DFT results

formula & space group & expt. & functional & formation enthalpy [eV atom⁻¹] \\
\hline
HfSi & Cmcm & HfSi (Pnma): formation enthalpy = -34 kcal/mol (298 K, listed as formation energy) & DFT (PBE) & -0.45 \\